Computed values

Crystal, Space group, System, Functional, Remark, Result
oxygen vacancy (V_O) in amorphous gallium zinc oxide with Ga:Zn = 2:1, -, "electron chemical potential at the CBM, ½O2 as the reservoir", HSE06, a learned potential made the glass; not checked against measurements, "standard deviation among samples of the sum E_f(most stable site) + long-range E_m, charge +2 0.15 eV"
amorphous Hf0.5Zr0.5O2 on amorphous SiO2, -, Si atom (bonded to 4 O at 1.58 to 1.64 Å; 5.3 Å into the amorphous SiO2 from the interface) in a stack, PBEsol ΔSCF on HSE06 geometries, atoms' shifts narrowly missed their lab check; one small model of the interface; the frozen core made Si's shifts 12% too large in test molecules, Si 2p binding energy shift relative to the average inside the amorphous SiO2 0.00 eV; initial-state shift ΔE_B of the Si 2p level relative to its mean in the interior of the amorphous SiO2 0.00 eV; Si 2p binding-energy shift due to final-state effects (reference: average line inside the amorphous SiO2 film) 0.00 eV
reaction Mo((CH3)3CN)(N(CH3)2)* → Mo((CH3)3CN)* + N(CH3)2* on Mo(321), -, -, optB88-vdW//rev-vdW-DF2, this method puts whole depositions too far uphill; a ligand is bound by another atom than usual, reaction energy with each species adsorbed separately -0.42 eV
Sn in place of Ti at the 180° domain wall on (100) in tetragonal PbTiO3, -, "with a and b clamped to SrTiO3, charge 0, defect at (0.5, 0.5, 0.5) of the non-polar parent's cell, one defect per 65 Å² of wall", r2SCAN+rVV10, -, shortest Sn bond length at the most stable site at the domain wall 2.01 Å; Bader atomic charge of Sn in the minimum-energy configuration at the domain wall 2.60 e; min. Sn bond length (preferred domain) 2.00 Å; Sn Bader charge in the more stable domain 2.59 e
fcc Cu Σ3(111)[1-10] symmetrical tilt grain boundary with Ti solute, -, "solute at its minimum-energy site, area per solute 0.66 nm²", r²SCAN, -, d_min(Ti-Cu) at the Ti solute 2.56 Å; Bader partial charge of the Ti impurity atom 1.39 e; Ti solute Voronoi volume 12.0 Å^3
gas-phase adduct of TiCl4 with HCOOH preceding protonolysis to Ti(HCOO)Cl3 and HCl, -, multiplicity: singlet, PBE0-D3(BJ)//ωB97X-D3(BJ), not checked against measurements, 298 K enthalpy referenced to the isolated reactants -37.1 kJ mol⁻¹
attack of HF2⁻ on Si(OH)3-CH2SiH3 (a cluster representing SiC or SiCO) with Si–C cleavage in water, -, "explicit solvation by 3 further H2O, 1 mol dm⁻³ etchant, by an associative mechanism", LC-ωPBE-D3(BJ)/SMD//B3LYP-D4, this method missed its lab check, "effective activation Gibbs energy at 25 °C (maximum rise above the lowest preceding minimum, reactants included) 160.6 kJ mol⁻¹; common logarithm of the transition-state theory (TST) rate per bond per second in 1 molar etchant at 25 °C -15.4"
hexagonal gallium nitride, -, "interstitial nitrogen, charge +2, spin 1/2, about C1 symmetry, nucleus: Ga with 4 N at 1.92 to 1.95 Å, 5.38 Å from the atom with the most spin", HSE06, -, nuclear quadrupole coupling constant (NQCC) of gallium-69 -10.4 MHz; asymmetry of the EFG tensor 0.65; net spin within the atom's Voronoi cell 0.002 electrons; p-orbital spin population in the atom's PAW sphere 0.001 electrons; d-projected spin magnetization within the atom's PAW sphere 0.001 electrons
a-In–Ga–Zn–O with cation ratio In:Ga:Zn = 2:1:3, -, "Zn atom (with a share of the trapped electrons; neighbours O at 1.93, 2.03 and 2.17 Å; nearest metal Zn at 2.41 Å; 2.7 Å from the defect) at interstitial H (charge -1; as a hydroxyl; nearest metals Zn at 2.3 Å, Zn at 2.4 Å, Zn at 2.5 Å, In at 2.5 Å and Zn at 2.7 Å)", LAK on r2SCAN geometries, "such values missed their lab check; a learned potential made the glass; it may ionize in a larger cell; metals trap two of the electrons, and in HSE06 such forms are almost never as stable as charge +1; includes a lasting rearrangement of the glass", QCC C_Q for Zn-67 24.8 MHz; asymmetry η_Q of the quadrupole coupling tensor 0.41
underdense amorphous InGaZnO4 of density 5.53 g/cm³, -, "O atom (neighbours Zn at 1.95 Å (which has 3 O), Zn at 1.95 Å (4 O), In at 2.08 Å (5 O); 3.38 Å from the defect) at an O vacancy (charge 0; the missing O was bonded to 1 In, 1 Ga and 2 Zn; nearest metals In at 1.9 Å, Zn at 2.0 Å, Zn at 2.2 Å, Ga at 2.3 Å and Zn at 3.6 Å)", r²SCAN, such values missed their lab check; a learned potential made the glass, NQCC C_Q for ¹⁷O 4.06 MHz; asymmetry η_Q of the quadrupole coupling tensor 0.54
Cl substituting for Cu at the metastable form of the coincidence interface of Al-terminated θ-CuAl2(001) with N-terminated WC-type TaN(0001), -, "one solute atom per 1.08 nm², matched at 3:15 surface cells, rotated by 15°, TaN strained by 0.1% and -3.7%", PBEsol, "not checked against measurements; an idealized interface, with no sites tried inside the TaN; the clean interface may be only metastable; a lower structure may exist; the solute relaxes over 1 Å off that site", "minimum segregation energy over all sites, relative to a substitutional site in bulk CuAl2 (negative if bound) -2.72 eV"
interstitial H2 in amorphous Ga-Zn-O (Ga:Zn = 1:2), -, averaged over void-adjacent sites, HSE06 + transition-state theory with r2SCAN prefactors, a learned potential made the glass; not checked against measurements, log10 of the lowest-energy-barrier H2 hop rate per second at 100 °C (charge 0) 0.0; log10 of the lowest-energy-barrier H2 hop rate per second at 250 °C (charge 0) 3.4; log10 of the lowest-energy-barrier H2 hop rate per second at 400 °C (charge 0) 5.4
fluorinated monoclinic ZrO2(-111) surface at a F coverage of 18.0 nm⁻², -, "reaction Zr* + NH3(g) → Zr(NH3)* at a top Zr atom (originally bonded to already come out onto the surface, 6.4 Å from its site, and has 6 F), 1.33 nm² cell of a rebuilt version of the surface", rev-vdW-DF2//r2SCAN+rVV10, "not checked against measurements; includes a rearrangement of the surface; the surface has many rebuilt forms, and lower ones may exist; the surface is metastable, as it has a lower form", ligand uptake energy (negative = exothermic) -1.05 eV
MgO, Fm-3m, "Cd on Mg's site, neutral, 1e20 defects/cm³", HSE06 (partly with r2SCAN force constants) + T-matrix and Boltzmann transport, the same calculation in r2SCAN missed its lab check, "average phonon-defect relaxation rate 1/τ at 2 THz, force-constant change only 0.083 ns⁻¹; average phonon-defect relaxation rate 1/τ at 3 THz, force-constant change only 0.46 ns⁻¹; average phonon-defect relaxation rate 1/τ at 4 THz, force-constant change only 1.6 ns⁻¹; average phonon-defect relaxation rate 1/τ at 6 THz, force-constant change only 9.9 ns⁻¹; average phonon-defect relaxation rate 1/τ at 8 THz, force-constant change only 45 ns⁻¹; average phonon-defect relaxation rate 1/τ at 12 THz, force-constant change only 120 ns⁻¹"
(101) face of alpha-cristobalite SiO2 carrying 4.9 hydroxyls per square nanometre as single silanols, -, "C atom (in C6H17HfN2; bonded to 3 H and C; one of 2 alike) of the adsorbed product of the step O-Hf(NEtMe)3* + H2 → O-HfH(NEtMe)2* + HNEtMe (earlier: Hf(NEtMe)4 binds at O-H and loses NEtMe as HNEtMe), θ = 0.61 nm⁻²", r2SCAN+rVV10, the product may have lower forms, d_C-H 1.09 Å; C–C bond length 1.52 Å; vertical offset Δz from the highest non-H atom of the pre-adsorption surface 1.7 Å
aluminum, "Fm-3m, no. 225", "(111) cleavage through a layer of interstitial O, 3.63 O atoms/nm² (1 per 4 primitive surface cells), charge-neutral supercell, cleaved between atomic layers 2.30 Å apart", r²SCAN, not checked against measurements, "change in relaxed work of separation per O atom (bulk-to-surface segregation energy, negative if embrittling) -1.10 eV; relative change in relaxed work of separation with respect to the pure crystal -33.8 %; relaxed work of separation W_sep (both surfaces combined) 1.252 J/m²"
Al(C2H5)Br2* → AlBr2* + C2H5* on Al/Sc-terminated Al3Sc(111), -, -, rev-vdW-DF2, -, breaking Al-C bond distance at the TS 2.61 Å; magnitude of the TS imaginary frequency with the slab atoms held fixed 140 cm^-1; net Bader charge of the adsorbate at the transition state -1.28 e; zero-point energy correction to the forward activation energy -0.02 eV
the gas-phase reaction AlH3(N(CH3)3) → AlH3 + N(CH3)3, -, -, a collision-limit estimate on ωB97M(2)//PBE0-D3(BJ) with Lindemann falloff, not checked against measurements, "log10 of an upper bound on the rate constant in s⁻¹ at 300 °C, in 100 Pa of N2 4.2"
formation of the NO⁺/Rh(CO)2⁻ ion pair in electron collisions with free Rh(CO)2(NO) molecules, -, -, ωB97M-V//ωB97X-D3(BJ), not checked against measurements, "E_th (thermochemical, 0 K) 9.12 eV"
monoclinic gallium(III) oxide, -, "substitutional copper on the gallium site, 1 × 10²⁰ neutral defects per cm³ on octahedral gallium sites, 2 unpaired spins each, mean over crystal directions", r2SCAN + T-matrix and Boltzmann transport, this method missed its lab check; leaves out scattering by the defect's spin or reorientation, lattice thermal conductivity at room temperature with defect scattering from the mass difference only 18.7 W/m-K; phonon thermal conductivity at room temperature with defect-induced force-constant changes but no mass difference 18.3 W/m-K
amorphous Al2O3 with 7.2 F per nm², -, "surface F atom (bonded to Al; accepting an H bond from O; 0.4 Å above the adsorbate-free surface's top heavy atom) beside intact adsorbed H2O, coverage 0.90 per nm²", HSE06 ΔSCF on r2SCAN+rVV10 geometries, "its lab check passed, but had no case like this; one small patch, and a learned potential made the glass; the surface is metastable, as it has a lower form; a bond of the surface opens", F 1s XPS binding energy referred to the vacuum level of the surface before adsorption and calibrated to a single measured peak 691.59 eV
"fluorinated wurtzite ZnO(10-10), with 11.9 F per nm²", -, "O atom (in CHO2; bonded to C, and to Zn of the surface) of reacted HCOOH (split into CHO2 (on Zn) and H (on O)), θ = 0.75 nm⁻²", r2SCAN+rVV10, "the surface is metastable, as it has a lower form; other products may be lower", d_O-C 1.23 Å; length of the O-Zn bond to the substrate 2.00 Å; vertical offset Δz from the highest non-H atom of the pre-adsorption surface 0.3 Å
Ge(100)-(2×1) with H-Ge-Ge-H dimers versus OH-terminated amorphous SiO2 (4.1 groups/nm²), -, "initial uptake of PCl3 with no inhibitor, precursor pressure of 10 Pa", transition-state theory on r2SCAN+rVV10 (no better than guessing on published processes), "this method missed its lab check on sticking probabilities; first steps on ideal surfaces, not a film's selectivity; one patch of a glass that a learned potential made; the limits are for a further step that takes 1 s or no time; the slab has a lower form; this approach missed its lab check on selectivity; uptake on H-terminated Ge may be too low", lower bound of the common logarithm of the H-terminated Ge to SiO2 uptake-rate ratio at T = 400 °C -7.7; lower bound of the common logarithm of the H-terminated Ge to SiO2 uptake-rate ratio at T = 500 °C -8.4; lower bound of the common logarithm of the H-terminated Ge to SiO2 uptake-rate ratio at T = 600 °C -8.9; upper limit on the base-10 logarithm of the ratio of precursor uptake rates on hydrogen-passivated germanium versus SiO2 at 400 °C 0.3; upper limit on the base-10 logarithm of the ratio of precursor uptake rates on hydrogen-passivated germanium versus SiO2 at 500 °C 0.3; upper limit on the base-10 logarithm of the ratio of precursor uptake rates on hydrogen-passivated germanium versus SiO2 at 600 °C 0.3
hydroxylated (-111) surface of monoclinic HfO2 with 2.3 terminal OH/nm² and 2.3 bridging OH/nm², -, "band of the Hf-O stretch of OH bonded to Hf (mixed with the torsion of OH bonded to Hf; 3 modes per cell), supercell cross-section 1.3 nm²", rev-vdW-DF2, -, mean bond length ⟨r⟩ of the stretching bonds 2.050 Å
amorphous Al2O3 film between (110)-oriented tungsten electrodes, -, O atom (bonded to 3 Al at 1.78 to 1.88 Å; 5.2 Å into the amorphous Al2O3 from the electrode's outer plane) in a stack, LAK ΔSCF on r2SCAN geometries, "atoms' shifts narrowly missed their lab check; one small model of the interface; the stack has a lower, rebuilt form; the oxide's binding energies are probably too high", "binding energy of the oxygen 1s core level from the Fermi energy, calibrated using one experimental line 532.65 eV"
"Si(100)-(2×1) with two H per dimer, one on each dimer atom", -, "reaction Si-H* + Si2Cl6 → Si-Cl* + SiH(SiCl3)Cl2, simulation cell cross-section 1.18 nm²", HSE06-D3(BJ)//r2SCAN+rVV10, not checked against measurements, "reaction energy before product desorption, relative to the separated reactants -0.58 eV; overall reaction energy, separated reactants to separated products -0.03 eV; byproduct desorption energy, E_des 0.55 eV"
(0001) face of beta-Si3N4 bearing 6.0 NH2 and 6.0 NH species per square nanometre, -, "Al atom (in C2H11AlHfN3; bonded to 2 N and 2 C) of the adsorbed product of the step Hf-N-H* + AlMe3 → Hf-N-AlMe2* + CH4 (earlier: HfCl4 binds at N-H and loses Cl as HCl, then NH3 replaces the grafted group's Cl with NH2, releasing HCl (three times)), θ = 0.67 nm⁻²", HSE06 ΔSCF on r2SCAN+rVV10 geometries, "its lab check passed, but had no case like this; its calibration, in a metal, may not carry over; the product may have lower forms", Al 2p3/2 XPS binding energy referred to the vacuum level of the surface before adsorption and calibrated to a single measured peak 75.75 eV
the reaction Rh(CH2CHCH2)3* → Rh(CH2CHCH2)2(CH2CHCH)* + H* on Al/Rh-terminated RhAl(110), -, -, harmonic transition-state theory on RPBE//rev-vdW-DF2, "the barrier may be too low, as DFT didn't follow the whole path", "300 °C reverse rate constant per site at unit coverages, log10(k/s⁻¹) 3.5; log10 of the reaction probability per gas-surface collision at 300 °C -13.7"
In4PbBi3, "I4/mcm, no. 140", geometry optimized at the r²SCAN level, LAK + Boltzmann transport with a constant mean free path, "the same calculation in r2SCAN missed its lab check; without dispersion, so weakly bound layers or chains may lie too far apart; so anisotropic that a polycrystal's value can lie far from the mean", initial slope dρ_H/dB of the ordinary Hall resistivity for B ∥ a at 295 K (negative if electron-like) 14.3 ×10⁻¹⁰ m³/C; ordinary weak-field Hall coefficient at 295 K with the field along the c axis (negative for electron-like carriers) 3.71 ×10⁻¹⁰ m³/C; direction-averaged initial slope dρ_H/dB of the ordinary Hall resistivity at 295 K (negative if electron-like) 10.8 ×10⁻¹⁰ m³/C
LaPt, "Cmcm, no. 63", setting with a shortest and b longest, RPBE + Boltzmann transport with electron-phonon scattering, the same calculation in r2SCAN missed its lab check, "electrical resistivity due to phonon scattering at 295 K, current along a 17.7 μΩ cm; ρ_b(295 K), phonon-limited 23.6 μΩ cm; c-axis phonon-limited resistivity at 295 K 12.7 μΩ cm; phonon-limited resistivity 3/Tr(σ) at 295 K 16.9 μΩ cm; phonon-limited electron mean free path at 295 K, calculated as ρλ divided by the phonon-limited resistivity 7.03 nm"
cleavage of the CF2BrCF2–Br bond in gas-phase CF2BrCF2Br, -, "parent molecule: 1,2-dibromotetrafluoroethane", r2SCAN-D4//ωB97X-D3(BJ), not checked against measurements, bond dissociation energy at 0 K 2.74 eV
"acetylacetone (enol) adsorbed on Si0.5Ge0.5(100)-(2×1), with one H on each dimer atom", -, "adsorbed as the whole molecule, 0.82 per square nanometre", ωB97M-V//r2SCAN+rVV10, "not checked against measurements; one random arrangement of the alloy; at best metastable, as a reacted form is lower in r2SCAN+rVV10", E_ad (negative values indicate attraction to the surface) -0.57 eV